Computed values

thermal (plasma-free) ALD of Rh on Rh(211), Rh(acac)(CO)2 + N2H4 chemistry, doses: 10 Pa for 2 s then 100 Pa for 10 s, with 5 s purges, acac: acetylacetonate | a mean-field microkinetic model on r2SCAN+rVV10//rev-vdW-DF2 (worse than guessing on published processes) (remark: this model missed its lab check; every site acts as a step edge in the model; the precursor already loosens a ligand as it lands; the model has no sink for the precursor's carbon, so any that stays limits growth; the slab's lower magnetic state isn't used; no growth of Rh, with solid C favoured; that may be false, as this functional puts deposition too far uphill; not yet steady) | net Rh growth per cycle (100 °C) 0.00 atoms/nm²